When Ni/Si-terminated NiSi(010) with O in a subsurface interstitial position (cell convention b < a < c, O, 1.7 nm⁻², most stable site located 2.15–4.3 Å under the surface) is calculated with r2SCAN+rVV10 on rescaled rev-vdW-DF2 geometries (remark: the same calculation in rev-vdW-DF2 missed its lab check on pure metals; metastable, as a structure with a displaced host atom lies lower), the energy change on absorbing O from H2O(g) and releasing H2(g) (negative if energetically favourable) is 2.20 eV and the energy referenced to oxygen adsorbed on the surface is 3.46 eV. When Si/Ti-terminated Ti5Si3(0001) with S in a subsurface interstitial position (2.1 S/nm², most stable site at depth ≤ 2.15 Å) is calculated with BEEF-vdW on rescaled rev-vdW-DF2 geometries (remark: the same calculation in rev-vdW-DF2 missed its lab check on pure metals), the energy change on absorbing S from H2S(g) and releasing H2(g) (negative if energetically favourable) is -2.58 eV and the energy referenced to sulfur adsorbed on the surface is 0.42 eV.